compound; space group; case; theory; remark; result
ZrPtAl; P-62m; uniaxial strain ∥ [1-100]: -3%, transverse dimensions constant; DFT (PBEsol); -; "strain energy 12.66 meV atom⁻¹; uniaxial stress σ (positive in tension) -7.760 GPa"
BaCdSn2O6; R32; -; HSE06 hybrid DFT; -; computed band gap 2.47 eV
CoPtNi2; I-4m2; -; r2SCAN meta-GGA; -; E_f -0.09 eV atom⁻¹
ordered In0.75Ga0.25As0.75P0.25; P4/mmm; -; DFT (PBEsol); -; E_f -0.03 eV atom⁻¹
C10H12N4O5Se; P1; -; HSE06+D3; -; computed band gap 4.10 eV
Cu3Au-type VIr3; -; external pressure of 2 GPa; DFT-LDA; -; B0 382 GPa
TiVCr2N4; Pmmm; external pressure of 2 GPa; HSE06 hybrid DFT; doubtful; net spin moment 0.46 μB per atom
BaScTe2F; P4/mmm; -; DFT (PBEsol); -; cell volume per atom 27.4 Å³ per atom
BeZn2Te3; Cmc2_1; -; DD-r2SCANH; -; computed band gap 2.91 eV
FeCo2Ge4; C2/m; +2.4% biaxial strain in the (001) plane, other dimensions held; BEEF-vdW; -; net spin moment 0.13 μB per atom
Ca5BiPO2; Cm; -; HSE06 hybrid DFT; -; computed band gap 2.08 eV
SnGe2C; P3m1; -; HSE06 hybrid DFT; -; computed band gap 0.00 eV